Computed values

formula, space group, case, method, remark, result
TiCo3, I4/mmm, "(100) surface, 7.1 Å film", r²SCAN, doubtful, DOS near EF (about ±0.2 eV) 0.720 states/eV per atom; spin polarisation near the Fermi level -42.04 %; max. atomic spin moment ms 1.851 Bohr magnetons
BaSr₂Zn, P4/mmm, "(110) surface, 11.2 Å film", optB88-vdW, -, DOS near EF (about ±0.2 eV) 0.854 states/eV per atom
Pd₄BiAs₃, Imm2, "(010) surface, 18.0 Å film", optB88-vdW, -, DOS near EF (about ±0.2 eV) 0.523 states/eV per atom
Ca₂MgIn₆, -, "thin (101̄0)-oriented layer, about 11 Å thick (on the ordered crystal's own axes), with Ga for the outermost In", optB88-vdW, -, DOS near EF (about ±0.2 eV) 0.394 states/eV per atom
V₃Al, P4/mmm, "(110) surface, 10.8 Å film", PBEsol, -, DOS near EF (about ±0.2 eV) 0.936 states/eV per atom
Ca₂Au₆Sb, P3̄m1, "(101̄0) surface, 22.0 Å film", r²SCAN, -, DOS near EF (about ±0.2 eV) 0.312 states/eV per atom
La₃Ga₂Ge₄, -, "thin (001)-oriented layer, about 8 Å thick (on the ordered crystal's own axes), with Sn for the outermost Ga", HISS+SOC, -, DOS near EF (about ±0.2 eV) 0.281 states/eV per atom
HfIrCoAl, F4̄3m, "(110) surface, 8.7 Å film", HISS, -, DOS near EF (about ±0.2 eV) 0.251 states/eV per atom; spin polarisation near the Fermi level 53.47 %; max. atomic spin moment ms 1.683 Bohr magnetons
La₃N₂S, P3̄m1, "(112̄0) surface, 3.8 Å film", optB88-vdW, -, DOS near EF (about ±0.2 eV) 0.650 states/eV per atom
ScPo, P63/mmc, "(11-20) surface, 4.0 Å film", LDA, -, DOS near EF (about ±0.2 eV) 1.269 states/eV per atom
Ta2VC2, -, "(11-20) film, about 9 Å thick (on the ordered crystal's own axes), with Ti for the outermost Ta", r²SCAN, -, DOS near EF (about ±0.2 eV) 0.406 states/eV per atom
Nb₅S₄, I4/m, "(101) surface, 9.3 Å film", HSE06, -, DOS near EF (about ±0.2 eV) 0.402 states/eV per atom